Computed values

GGA-PBEsol predicts that AgCo₃Fe (Cmcm) has an average DOS within approximately ±0.2 eV of the Fermi level of 0.878 states/eV per atom, an electron spin polarization in an energy window around EF of -67.21 %, a polycrystalline shear modulus in the Voigt-Reuss-Hill approximation of 74.59 GPa, an E_VRH of 197.9 GPa, a maximum local spin moment of 2.712 Bohr magnetons and a νH of 0.327.
r2SCAN meta-GGA predicts that CsLiSn4Cl10 (I422) (remark: doubtful) has an effective mass of electrons of 0.55 m₀.
r2SCAN meta-GGA gives C₂Mo₃N₂Ta (R3̄m) a calculated band gap of 0.0 eV.
r²SCAN+D3(BJ) predicts that Br₅CaTi (C2/c) has a maximum local spin moment of 0.911 Bohr magnetons.
HSE06 hybrid DFT gives HO₂PbV (P4/mmm) a maximum local spin moment of 1.790 Bohr magnetons.
HSEsol predicts that Fe₃GeO₄ (I4̄2m) (constrained to the Cu₃GeO₄ lattice) has a magnetization M of 1.3 μB per atom.
GGA-PBEsol predicts that chalcopyrite As₂CdSn (-1.5% (110) biaxial strain) has a perpendicular strain ε⊥ along the (110) normal of 1.236 %.
HSE06 hybrid DFT predicts that BFe₆GaIn (P6̄) (ferromagnetic) has a calculated band gap of 0.0 eV.